Simulation summary

Calculations on La<sub>3</sub>O<sub>4</sub>At (P4/mmm) with DFT-HSE06 yield a calculated E<sub>gap</sub> of 3.95 eV. With TPSSh, we obtain for Mg2Hg3SeSTe3 (C2221) a calculated E<sub>gap</sub> of 0.90 eV. With DFT (LDA), we obtain for C2H8ZnN2O4Te2 (P21/c) (at 8 GPa) a calculated E<sub>gap</sub> of 2.11 eV. With DFT (LDA), we obtain for Ni<sub>9</sub>Co<sub>2</sub>Fe (P4/mmm) (at p = 4 GPa) a calculated E<sub>gap</sub> of 0.00 eV. Calculations on CuRuW (I4mm) with DFT-HSE06 yield a calculated E<sub>gap</sub> of 0.00 eV. With DFT-HSE06, we obtain for Sn<sub>6</sub>Ag<sub>2</sub>AuPd (P2) (ε_[100] = +1.6%, uniaxial) a calculated E<sub>gap</sub> of 0.00 eV. With DFT-HSE06, we obtain for Au<sub>3</sub>AgPt<sub>2</sub>Cr<sub>2</sub> (Fmmm) a calculated E<sub>gap</sub> of 0.00 eV. Calculations on HgPb<sub>4</sub>SeTe<sub>4</sub> (I4/mmm) with B3LYP yield a calculated E<sub>gap</sub> of 0.76 eV. With HSE06@PBE, we obtain for an ultrathin sheet of InS a calculated E<sub>gap</sub> of 2.56 eV. With DFT-HSE06, we obtain for BaNaOH (P4/nmm) a calculated E<sub>gap</sub> of 3.24 eV. Calculations on NiGeO<sub>3</sub> (R-3) (R-3 chemical order, 25% hetero-pairs) with DFT-HSE06 yield a calculated E<sub>gap</sub> of 4.68 eV. Calculations on C<sub>16</sub>Co<sub>2</sub>F<sub>24</sub>Se<sub>8</sub> (P-1) with DFT-HSE06 yield a calculated E<sub>gap</sub> of 1.07 eV. With TASK, we obtain for Al<sub>4</sub>AuCuHf<sub>6</sub> (I4/mmm) a calculated E<sub>gap</sub> of 0.00 eV. Calculations on MoNiSb<sub>2</sub> (P6<sub>3</sub>/mmc) with DFT-HSE06 yield a calculated E<sub>gap</sub> of 0.00 eV. Calculations on In2O3 (Cmc21) (+3% biaxial strain in the (001) plane, other dimensions held) with evGW0@r²SCAN yield a calculated E<sub>gap</sub> of 2.60 eV. In the lab, In2O3 (Ia-3) shows an optical gap of 3.75 eV (undoped). With DFT-PBEsol, we obtain for Rh<sub>4</sub>HfLa<sub>2</sub>Ge<sub>3</sub> (P-4m2) (-1% biaxial strain parallel to (100)) a calculated E<sub>gap</sub> of 0.00 eV.